{"formula": "bare TiN(100) slab", "case": "MoCl5 adsorbed on a full inhibitor layer of isopropanol (bound by iPrOH → C3H7O* + ½ H2; 5.0 per nm²), less one molecule per cell,, simulation cell cross-section 1.78 nm²", "xc": "r²SCAN+rVV10", "shortest distance from the molecule's Cl to the surface's Ti [Å]": 2.46, "height of the precursor's Mo above the undisturbed layer's top heavy atom [Å]": -0.5, "net Bader charge of the adsorbed molecule [e]": -1.51}